{"formula": "monoclinic In2GaAlN4", "sg": "#8", "case": "under uniaxial strain of -1% in the [100] direction", "xc": "HSE06@PBE", "calculated minimum direct band gap [eV]": 1.783}